First-principles data

An O atom (bonded to 1 In, 1 Ga and 1 Zn; 2.70 Å from the defect) (the lower in shift of 2 such) at an O vacancy holding one H (charge -1; as H on metal; the missing O was bonded to 1 In and 2 Ga; nearest metals Ga at 1.6 Å, Ga at 1.8 Å, In at 2.3 Å, Zn at 3.2 Å and Zn at 3.2 Å) in amorphous InGaZnO4 with a low mass density of 4.75 g cm⁻³ was studied in r2SCAN meta-GGA (remark: not checked against measurements; a learned potential made the glass; metals trap two of the electrons, and in HSE06 such forms are almost never as stable as charge +1; without the cell's charged background, about 0.2 eV higher per unit of positive charge; with the core hole its sign may differ), where its initial-state O 1s core-level binding energy shift relative to the O average in the defect-free film equals -0.20 eV and its initial-state O 1s core-level shift (CLS) from the same atom's binding energy in the pristine structure equals 0.09 eV.